formula & system & functional & remark & result \\
\hline
CoCl2(10-14) slab & ligand transfer Cl* + Zn(C2H5)2 → C2H5* + ZnCl(C2H5), which hands C2H5 to a top Co atom (originally bonded to 5 Cl), 1.49 nm² supercell & r2SCAN+rVV10 & - & Bader charge of the reacting Co atom in the activated complex 1.14 e; Bader charge of the reacting Cl atom in the activated complex -0.64 e; Bader charge of the reacting Zn atom in the activated complex 0.86 e; Bader charge of the reacting C atom in the activated complex -0.40 e \\
Co (0001), bare & reaction AlMe2(OiPr) → AlCH3* + CH3* + C3H7O* (in which further bonds part too; AlMe2(OiPr) = isopropoxodimethylaluminium), surface cell area 0.84 nm² & r2SCAN+rVV10 & other bonds change too & q_B(reacting Co, TS) from Bader charge analysis 0.02 e; q_B(reacting Al, TS) from Bader charge analysis 1.97 e; q_B(reacting O, TS) from Bader charge analysis -1.15 e \\
wurtzite CoO(0001) with 5.7 bridging OH per nm² (a model of cobalt's native oxide) & reaction [C5H7O2]* + Hf(NMe2)4 → NMe2* + [C5H7O2]Hf(NMe2)3* (Hf(NMe2)4 = tetrakis(dimethylamido)hafnium) at a full inhibitor layer of acetylacetone (enol) (bound by Hacac + OH* → C5H7O2* + H2O; 2.8 per nm²), 1.40 nm² cell & r2SCAN+rVV10 & an unconfirmed saddle; other bonds change too & q_B(reacting Co, TS) from Bader charge analysis 1.23 e; q_B(reacting O, TS) from Bader charge analysis -1.26 e; q_B(reacting Hf, TS) from Bader charge analysis 2.52 e; q_B(reacting N, TS) from Bader charge analysis -1.18 e \\
Ru (0001), bare & reaction CoCp(CO)2 → Co(C5H5)(CO)* + CO* (CoCp(CO)2 = dicarbonyl(cyclopentadienyl)cobalt) at a full inhibitor layer of acetylacetone (enol) (bound by Hacac → C5H7O2* + ½ H2; 2.5 per nm²), surface cell area 1.57 nm² & r2SCAN+rVV10 & the inhibitors move aside, over an unknown barrier & q_B(reacting Co, TS) from Bader charge analysis 0.68 e; q_B(reacting C, TS) from Bader charge analysis 0.67 e \\